Calculated properties

cubic barium metastannate, barium-site vacancy (VBa) by r2SCAN with HSE06 band edges → full width at half maximum of the emission band at room temperature for electron capture at charge -1 0.57 eV
CaAlTaO5 [C2/c], tantalum-site vacancy (VTa) by r2SCAN with HSE06 band edges → full width at half maximum of the emission band at room temperature for electron capture at charge -4 0.68 eV
rhombohedral barium metatitanate, nickel substitutional on barium (NiBa) by DD-RSH-CAM → full width at half maximum of the emission band at room temperature for electron capture at charge +1 0.72 eV
K3Ag3As2 [R-3m], carbon substitutional on arsenic (CAs) by r2SCAN+rVV10 with HSE06 band edges → spectral width of the emission at room temperature (h⁺ capture, initial q = -1) 0.29 eV
GaAl3O6 [P-1], nitrogen substitutional on oxygen (NO), Wyckoff 2i, at 0.26 0.51 0.0 in direct coordinates by r2SCAN with HSE06 band edges → spectral width of the emission at room temperature (h⁺ capture, initial q = -1) 0.74 eV
BaZnSnS4 [Fdd2], sulfur-site vacancy (VS), Wyckoff 16b, (x, y, z) = (0.13, 0.46, 0.88) by r2SCAN+rVV10 with HSE06 band edges (remark: further charges may be stable) → full width at half maximum of the emission band at room temperature for electron capture at charge +1 0.48 eV
Cs2CdSn3Se8 [P212121], praseodymium substitutional on cadmium (PrCd) by r2SCAN+rVV10 with HSE06 band edges (remark: further charges may be stable) → spectral width of the emission at room temperature (h⁺ capture, initial q = -1) 0.37 eV
CsPrS2 [R-3m], holmium substitutional on praseodymium (HoPr) by r2SCAN+rVV10 with HSE06 band edges → full width at half maximum of the emission band at room temperature for electron capture at charge +1 0.44 eV
PtP2S6 [C2], fluorine substitutional on sulfur (FS), 4c (0.24, -0.0, 0.76) by r2SCAN+rVV10 with HSE06 band edges → full width at half maximum of the emission band at room temperature for electron capture at charge +1 0.24 eV
Ba2TeSe2 [I4/mmm], phosphorus substitutional on selenium (PSe) by r2SCAN+rVV10 with HSE06 band edges → full width at half maximum of the emission band at room temperature for electron capture at charge 0 0.35 eV
BiInS3 [P21/m], sulfur-site vacancy (VS), Wyckoff 2e, x = 0.75, y = 0.25, z = 0.48 by r2SCAN+rVV10 with HSE06 band edges (remark: further charges may be stable) → full width at half maximum of the emission band at room temperature for electron capture at charge +1 0.39 eV
Sr2CrN3 [P-1], nitrogen-site vacancy (VN), Wyckoff 2i, at 0.4 0.84 0.91 in direct coordinates by r2SCAN with HSE06 band edges → spectral width of the emission at room temperature (h⁺ capture, initial q = 0) 0.42 eV
α-quartz GeO2 [P3121], Al on Ge's site by r2SCAN with HSE06 band edges → full width at half maximum of the emission band at room temperature for electron capture at charge 0 0.70 eV
BaSi7N10 [Pc], sulfur substitutional on nitrogen (SN), at (0.22, 0.16, 0.34), Wyckoff 2a by r2SCAN with HSE06 band edges (remark: further charges may be stable) → spectral width of the emission at room temperature (h⁺ capture, initial q = 0) 0.78 eV
LaVO4 [P21/c], F on O's site, site 4e at 0.39 0.22 0.12 by r2SCAN with HSE06 band edges (remark: further charges may be stable) → spectral width of the emission at room temperature (h⁺ capture, initial q = 0) 0.73 eV
ilmenite lithium metaniobate, manganese substitutional on lithium (MnLi) by r2SCAN with HSE06 band edges (remark: further charges may be stable) → full width at half maximum of the emission band at room temperature for electron capture at charge +2 0.66 eV
Hf2ON2 [P1], Nb on Hf's site, site 1a at 0.51 0.0 0.49 by r2SCAN with HSE06 band edges → spectral width of the emission at room temperature (h⁺ capture, initial q = 0) 0.51 eV
M'-type yttrium orthotantalate, magnesium substitutional on yttrium (MgY) by r2SCAN with HSE06 band edges → full width at half maximum of the emission band at room temperature for electron capture at charge 0 0.74 eV
Sr3AlP3 [Cmce], strontium-site vacancy (VSr), 8f (0, 0.17, 0.15) by r2SCAN+rVV10 with HSE06 band edges → full width at half maximum of the emission band at room temperature for electron capture at charge -1 0.33 eV
CaFe2O4-type strontium scandate, chlorine substitutional on oxygen (ClO), 4c (0.29, 0.25, 0.84) by r2SCAN with HSE06 band edges (remark: further charges may be stable) → spectral width of the emission at room temperature (h⁺ capture, initial q = 0) 0.57 eV
K2ZnSb(SH)S3 [P-1], antimony-site vacancy (VSb) by r2SCAN with HSE06 band edges (remark: further charges may be stable) → spectral width of the emission at room temperature (h⁺ capture, initial q = -3) 0.37 eV
DyAl3Cl12 [P3112], titanium substitutional on aluminum (TiAl), 6c (0.03, 0.44, 0.27) by r2SCAN+rVV10 with HSE06 band edges → full width at half maximum of the emission band at room temperature for electron capture at charge +1 0.48 eV
o-silicon diphosphide [Pbam], phosphorus-site vacancy (VP), Wyckoff site 4g, x = 0.17, y = 0.3, z = 0 by r2SCAN+rVV10 with HSE06 band edges (remark: further charges may be stable) → spectral width of the emission at room temperature (h⁺ capture, initial q = -1) 0.27 eV
Bi2Si2O7 [C2/m], interstitial O by r2SCAN with HSE06 band edges → full width at half maximum of the emission band at room temperature for electron capture at charge -1 0.70 eV